With HSE06, we obtain for the (010) face of BiCd2O2(AsO4) in #36 (2 O termination above OAs, from the bulk band edges) a VBM depth below vacuum of 7.7 eV.